Calculated properties

At the HSE level, a neutral silicon-on-zinc antisite defect (SiZn) in Zn2Si3O8 in C2/m (26-atom cell) (remark: doubtful) shows a computed largest energy gap near the Fermi level of 2.792 eV.
According to r²SCAN+D3(BJ), oxygen replacing fluorine (OF) (site 1 of 4) in Au3F8 in P2_1/c (3.12% O) has a unit cell dimension a of 5.174 Å, a lattice parameter b of 10.60 Å, a cell length c of 7.650 Å, an average of the 2 shortest interatomic distances from the doping site of 1.922 Å and a ΔV_atom/V_atom of -0.877 %.
According to r²SCAN, zinc replacing indium (ZnIn) (site 1 of 3) in Cu4In3AlSe8 in P1 (1 in 6) has a substitution energy E_sub of 0.09 eV.
At the LDA level, phosphorus replacing sulfur (PS) (site 2 of 2) in In5GaSe4S2 in P3m1 (1 in 6) (remark: doubtful) shows a M_tot per cell of 0.249 μB and a maximum site-projected spin moment of 0.046 μB.
At the SevenNet-0 (machine-learned potential) level, a neutral arsenic vacancy (VAs) (site 2 of 6) in ordered Ga0.5Al0.5As in P3m1 (36-atom cell, from the pure elements) shows a formation enthalpy of 2.59 eV.
At the HSE level, the (101) surface of La2Sb in P4/nmm (8.2 Å film) shows a density of states within about 0.2 eV of the Fermi energy of 0.860 states/eV per atom.
At the optB88-vdW level, magnesium replacing indium (MgIn) (site 3 of 4) in In4Ga4P7As in Cm (25% Mg) shows a computed largest energy gap near the Fermi level of 0.645 eV and a computed gap between the highest occupied and lowest unoccupied levels of 0.000 eV.
According to r²SCAN+rVV10, SrNiF4 (010) in Cmc2_1 (21.5 Å film) (remark: not the ground state) has an E_vac − E_CBM of 3.37 eV.
At the GGA-PBEsol level, a film with its surfaces parallel to the (100) planes of Ta3WMo2 (about 9 Å thick (on the ordered crystal's own axes)) shows a workfunction of 4.78 eV.
According to r²SCAN+rVV10, AlInB2Sb3As in Cm has an In–neighbour distance averaged over the 4 closest atoms of 2.662 Å and an Al–neighbour distance averaged over the 4 closest atoms of 2.548 Å.
At the LDA level, the (100) surface of CaNiPN in P4/nmm (5.4 Å film) shows a density of states within about 0.2 eV of the Fermi energy of 0.329 states/eV per atom.
At the WC level, RbCl2F (110) in P4/mmm (11.2 Å film) shows an ionization potential (IP) of 5.83 eV.